Calculated properties

Formula  Space group  System  Method  Remark  Result
AsCsSe2  Pbca, orthorhombic  As interstitial  r2SCAN+rVV10 with HSE06 band edges  further charges may be stable; From another starting structure this defect rearranged the whole cell, so a lower form exists, its energies are upper limits, and its levels may be wrong  ε(-/+) − Ev 0.81 eV; Ec − ε(-/+) 1.19 eV
Cu2LuO4  C2/c, monoclinic  (11-1) surface, terminated by O over O and 3 Cu, from the bulk band edges  r²SCAN  -  CBM depth below vacuum 6.44 eV